Simulation summary

Formula, System, Method, Lower bound on the magnitude of the imaginary frequency at the transition state [cm-1]
"alpha-cristobalite SiO₂ (101) surface, single silanol coverage 4.9 /nm²", "reaction O-WCl3(OH)* + H2O → O-WCl2(OH)2* + HCl (co-reactant's ligand exchange; following O-H* + WCl5 → O-WCl4* + HCl and then O-WCl4* + H2O → O-WCl3(OH)* + HCl; the grafted W is bonded to one O and one OH of the surface), 1.63 nm² simulation cell", r2SCAN+rVV10, 42